[HSE06 ΔSCF on r2SCAN+rVV10 geometries] hydroxylated monoclinic HfO2(-111) surface (2.3 terminal OH/nm², 2.3 bridging OH/nm²), F atom (bonded to Si) of intact adsorbed SiF2, areal coverage of 0.76 per square nanometer (remark: its lab check passed, but had no case like this): F 1s core ionization energy (relative to the vacuum level of the surface with no adsorbate, calibrated using one experimental peak) = 691.05 eV
[DD-r2SCAN] alpha-quartz silicon dioxide, tin atom occupying a silicon lattice site neighboring a phosphorus atom occupying a silicon lattice site, net magnetization 1 μB (q = 0), 0 μB (q = -1), metastable geometry for q = -1 (remark: such values missed their lab check): photon energy of vertical emission on electron capture at charge 0, if radiative = 1.76 eV, vertical photoionisation energy for electron release from charge state -1 = 5.08 eV, vertical optical emission energy, defect to valence band, charge -1 before capture = 5.50 eV, vertical photoionization energy for hole emission from charge state 0 = 8.82 eV